Simulation summary

compound  case  method  remark  binding energy (positive if bound) relative to interstitial F 4.5 Å into the amorphous Al2O3 (Fermi level at the CBM of orthorhombic Hf0.5Zr0.5O2) [eV]
oxygen vacancy with an added fluorine atom near the interface of orthorhombic Hf0.5Zr0.5O2(100) deposited on amorphous Al2O3  0.7 Å into the a-Al2O3 from interface 1  r2SCAN  one site in one model; not checked against measurements  1.42